Formula & Symmetry & Case & Theory & Result \\
\hline
PtCoO$_{2}$ delafossite & - & [1$\bar{1}$00]–[0001] shear strain: +1.12% & SOGGA11 & DOS within ~0.2 eV of E$_{F}$ 0.175 states/eV per atom; Fermi velocity averaged over the Fermi surface 6.296 10⁵ m/s; energy relative to the unstrained structure 0.305 meV/atom; shear stress 0.834 GPa \\
Sc3GaN4 & P-6m2 & - & PBEsol & lowest optical phonon frequency at Γ (imaginary shown as negative) 142.2 cm⁻¹ \\
PdIn & Pm$\bar{3}$m, no. 221 & (110) in-plane biaxial strain of +3.6%, no out-of-plane cell relaxation & PBEsol & optical reflectivity at a wavelength of 589 nm 54.19 %; n(589 nm) 1.950; 589 nm extinction coefficient 2.885; n(193 nm) 1.139; 193 nm extinction coefficient 2.185 \\
RuAl$_{2}$ & I4/mmm, no. 139 & - & SCAN & optical reflectivity at a wavelength of 589 nm 43.75 %; n(589 nm) 4.699; 589 nm extinction coefficient 0.968; n(193 nm) 2.276; 193 nm extinction coefficient 2.493 \\